DFT results

aqueous [Pt(C2H7NO)2]²⁺, square planar, singlet, ligand bound by 2 alcohol OH and 2 amine N, protonated at coordinated alcohol O ×2; ligand, in any protonation state: ethanolamine
functional: B3LYP-D4/C-PCM with 12 explicit outer waters
Pt–N(ligand amine) distance (mean): 2.032 Å
average platinum–alcohol OH bond length: 2.086 Å
total number of HBs donated to the outer solvating waters: 6
number of solute–outer water hydrogen bonds with the solute as acceptor: 1